Simulation summary

Task: estimate the r²SCAN result for Nb on Ge's site in diamond-cubic Ge in Fd-3m (charge +1, Nb relaxed off the site, like an interstitial beside a vacancy) (remark: rough, as its electronic state depends on the k-points).
Answer: interatomic distance between Nb and the 10th nearest of the germanium atoms neighboring it or its starting position 4.45 Å and stretching constant k(Nb–Ge) for the 10th nearest Ge among atoms neighboring Nb or its starting site 0.3 eV/Å²